crystal & symmetry & functional & ΔH$_{f}$ [eV/atom] \\
\hline
MnCo3Ge & R3m & DFT (r2SCAN) & -0.1 \\
gallium aluminum oxide (Ga$_{2}$Al$_{4}$O$_{7}$) & P$\bar{3}$, No. 147 & DFT (r2SCAN) & -2.6 \\